Calculated properties

Within r²SCAN+rVV10, 3R-MoSeS (space group R3m) is found to have a mean electron mass of 0.70 electron masses. LaYIn3 (space group Cmcm) was studied in DFT-r2SCAN, where its plasma frequency equals 3.35 eV, its rms Fermi velocity equals 4.64 ×10⁵ m/s, its resistivity times mean free path equals 21.5 ×10⁻¹⁶ Ω m², its lowest plasma frequency equals 2.09 eV, its highest plasma frequency equals 4.37 eV and its resistivity times mean free path along best axis equals 13.9 ×10⁻¹⁶ Ω m². Within r²SCAN+U+rVV10, VI2Br (space group C2/m) is found to have a sizes of spin moments (with spin-orbit coupling, V) of 1.95 μB and a net spin moment (with spin-orbit coupling) of 2.01 μB per formula unit. K3Co(CN)6 (space group P21/c) was studied in DFT-r2SCAN, where its nearest neighbours (C–N) equals 1.16 Å, its nearest neighbours (Co–C) equals 1.87 Å and its nearest neighbours (K–N) equals 2.78 Å. RuPdGa2 (space group Fm-3m) was studied in DFT-r2SCAN, where its mean Bader charge (Ru) equals -0.60 e, its mean Bader charge (Pd) equals -0.57 e and its mean Bader charge (Ga) equals 0.59 e. Sr2MgCu4Zn3 (space group P-4m2) was studied in DFT-r2SCAN, where its plasma frequency equals 5.31 eV, its rms Fermi velocity equals 6.66 ×10⁵ m/s, its resistivity times mean free path equals 12.9 ×10⁻¹⁶ Ω m², its lowest plasma frequency equals 4.87 eV, its highest plasma frequency equals 5.52 eV and its resistivity times mean free path along best axis equals 11.6 ×10⁻¹⁶ Ω m². Within r²SCAN+rVV10, TaTeBr9 (space group P21/m) is found to have a volume of 33 Å³ per atom. Within r²SCAN+rVV10, SbAsSe3 (space group Pnma) is found to have a shear modulus of 16.7 GPa, a Young's modulus of 42.7 GPa, a Poisson ratio of 0.28, a density of 5.58 g/cm³, a hydrostatic bulk modulus of 30.0 GPa and a universal anisotropy index of 1.7. Within DFT-r2SCAN, Sc2HfZn3 (space group P4/mmm) is found to have a states at the Fermi level of 0.65 per eV per atom. Within DFT-r2SCAN, SrPtAuSb2 (space group P21/m) is found to have an absorption of a small sphere in water (400 to 700 nm) of 19 μm²/μm³ and an absorption of a small sphere in water (700 to 1350 nm) of 7.5 μm²/μm³. Ag10Si4O13 (space group P-1) was studied in DFT-r2SCAN, where its mean Bader basin volume (Ag) equals 18.1 Å³, its mean Bader basin volume (Si) equals 2.8 Å³ and its mean Bader basin volume (O) equals 13.5 Å³. Tl2GeBr2F2 (space group I4/mmm) was studied in DFT-r2SCAN, where its mean electron mass equals 0.48 electron masses. L10 PtZn (space group P4/mmm) was studied in DFT-r2SCAN, where its mean Bader basin volume (Pt) equals 18.4 Å³ and its mean Bader basin volume (Zn) equals 9.9 Å³. Within r²SCAN+rVV10, K2EuI4 (space group Pbam) is found to have a field gradient Vzz (K) of 0.84 ×10²¹ V/m², a field gradient's asymmetry (K) of 0.76, a quadrupole coupling size (K) of 1.22 MHz, a highest NQR line (K) of 0.669 MHz, a field gradient Vzz (Eu) of -5.17 ×10²¹ V/m² and a field gradient's asymmetry (Eu) of 0.71. Rb4PdP2S8 (space group P-1) was studied in r²SCAN+rVV10, where its hole mass (at 25° from [11−1]) equals 1.8 m_e, its hole mass (at 18° from [011]) equals 3.2 m_e and its hole mass (at 23° from a) equals 8.4 m_e. Within r²SCAN+U, MnWO3F2 (space group Cmcm) is found to have a field gradient Vzz (F) of -6.25 ×10²¹ V/m² and a field gradient's asymmetry (F) of 0.89. InSnF7 (space group P21/c) was studied in DFT-r2SCAN, where its calculated least direct gap with spin-orbit coupling equals 4.29 eV. Within DFT-r2SCAN, full-Heusler Co2ZrGa (space group Fm-3m) is found to have a shear modulus of 89.3 GPa, a Young's modulus of 224 GPa, a Poisson ratio of 0.26, a density of 8.29 g/cm³, a hydrostatic bulk modulus of 153 GPa and a universal anisotropy index of 0.10. Fe2NiPt9 (space group P4/mmm) was studied in DFT-r2SCAN, where its energy of formation equals -0.2 eV per atom. Within DFT-r2SCAN, BaMg5 (space group P6/mmm) is found to have a mean Bader charge (Ba) of 1.05 e and a mean Bader charge (Mg) of -0.21 e. Pb6SeS5 (space group C2/m) was studied in r²SCAN+rVV10, where its field gradient Vzz (Se) equals -0.67 ×10²¹ V/m² and its field gradient's asymmetry (Se) equals 0.68. Within DFT-r2SCAN, FrTe2O6 (space group R-3m) is found to have an electron mass (in the ab plane) of 0.70 m_e and an electron mass (along c) of 0.12 m_e. Within r²SCAN+rVV10, InVSe2 (space group Cm) is found to have a band centre from the valence band top (filled shells, Se 4p) of -3.33 eV. Within r²SCAN+rVV10, BiCrSe3 (space group P21/m) is found to have a bulk modulus of 36 GPa. LiLaBi2 (space group P4/nmm) was studied in r²SCAN+rVV10, where its interband ε2 (3 eV) equals 16 and its interband ε2 (5 eV) equals 7.6. Within DFT-r2SCAN, RhPdCu3 (space group Cm) is found to have an energy of formation of 0.0 eV per atom. Within DFT-r2SCAN, TiNbN2 (space group P4/mmm) is found to have a states at the Fermi level of 0.44 per eV per atom. Within r²SCAN+rVV10, CaLaTe2 (space group P4/mmm) is found to have a resistivity times mean free path along worst axis of 25.2 ×10⁻¹⁶ Ω m². Within r²SCAN+U, MnV5O12 (space group C2) is found to have a bulk modulus of 64 GPa. ordered Ta0.5Nb0.5Te2 (space group P-6m2) was studied in r²SCAN+rVV10, where its resistivity times mean free path along worst axis equals 189 ×10⁻¹⁶ Ω m² and its spin polarisation of current equals -11 %. BaCaZn2In2 (space group P-3m1) was studied in DFT-r2SCAN, where its mean Bader charge (Ba) equals 1.24 e, its mean Bader charge (Ca) equals 1.33 e, its mean Bader charge (Zn) equals -0.55 e and its mean Bader charge (In) equals -0.74 e. YbAuAs (space group P63/mmc) was studied in DFT-r2SCAN, where its nearest neighbours (Au–As) equals 2.55 Å and its nearest neighbours (Yb–Au) equals 3.20 Å.